Crystal, Space group, Case, Method, Result
K2Tc3Se6, C2/c, interstitial H, "the study of a defect (r2SCAN, against HSE06's band edges)", "defect formation energy at mid-gap under the most favorable growth conditions 1.21 eV; ΔE_form(H_i, q = +1) at the VBM 0.41 eV"
AlSi38BC38N2, Pm, scandium-on-silicon substitution (Sc(Si)), "the study of a defect (r2SCAN, against HSE06's band edges, with one trapped carrier's self-interaction removed)", defect formation energy at mid-gap under the most favorable growth conditions 2.47 eV; photon energy at the acceptor emission maximum 2.19 eV; classical energy barrier to non-radiative capture at the defect 2.59 eV
chalcopyrite AlCuTe2, -, tellurium-site vacancy (V(Te)), "the study of a defect (r2SCAN+rVV10, against HSE06's band edges)", defect formation energy at mid-gap under the most favorable growth conditions 2.60 eV
Na4SiO4, P-1, nitrogen-on-oxygen substitution (N(O)), "the study of a defect (r2SCAN, against HSE06's band edges)", defect formation energy at mid-gap under the most favorable growth conditions 1.62 eV